DFT results

r2SCAN+U gives Sr2NbMoO6 (P21/c) an elastic constant (C11) of 264 GPa, an elastic constant (C12) of 137 GPa, an elastic constant (C13) of 112 GPa, an elastic constant (C22) of 262 GPa, an elastic constant (C23) of 95.2 GPa and an elastic constant (C33) of 308 GPa.